formula  method  remark  adsorption energy from the free atom (negative if bound) [eV]
single Al adatom on 1.5% biaxially tensile-strained Cu(111)  PBEsol  the same calculation in r2SCAN+rVV10 missed its lab check on metal adatoms  -3.424
single Mo adatom on 3% biaxially tensile-strained Ru(0001)  PBEsol  the same calculation in r2SCAN+rVV10 missed its lab check on metal adatoms  -6.334